{"formula": "Mg₄In₃Ga₂", "case": "(110) thin film, about 8 Å thick (on the ordered crystal's own axes)", "xc": "DFT (PBEsol)", "a [Å]": 5.314, "cell parameter along the b axis [Å]": 9.376, "mean NN distance [Å]": 2.830, "distance between the outermost atomic planes [Å]": 6.709}